Calculated properties

tetragonal Al2SrS4 (space group No. 97), (110) in-plane biaxial strain of -0.8%
functional: r2SCAN meta-GGA
strain along the (110) plane normal: 0.555 %